First-principles data

ωB97M-V/SMD//B3LYP-D4 with no outer waters gives aqueous [Fe(C2H8N2)3]³⁺ (octahedral, doublet, ligand bound by 6 amine N; ligand, in any protonation state: ethylenediamine) a WBI(Fe–N_amine) of 0.39.